Calculated properties

According to r²SCAN+rVV10, a neutral Sn-on-Si antisite defect (site 2 of 9) in Sn₇Si₉ [Cm] (in the silicon-rich limit, using a cell of 48 atoms) (remark: doubtful: it includes the strain energy of another functional's geometry) has a formation energy of -0.37 eV.